First-principles data

formula, symmetry, system, method, result
L12 PtNi3, -, pressure: 6 GPa, DFT-PBEsol, density of states within about 0.2 eV of the Fermi level 1.618 states/eV per atom; mean Fermi velocity 2.568 10⁵ m/s; spin polarisation near the Fermi level -64.54 %; largest spin moment on one atom 0.742 μB
MnCoAgSn, F-43m, +0.8% uniaxial strain along [111], DFT (LDA), "density of states within about 0.2 eV of the Fermi level 0.811 states/eV per atom; mean Fermi velocity 3.483 10⁵ m/s; spin polarisation near the Fermi level -29.66 %; largest spin moment on one atom 3.266 μB; energy relative to the unstrained cell 0.335 meV/atom; uniaxial stress, positive in tension 0.871 GPa"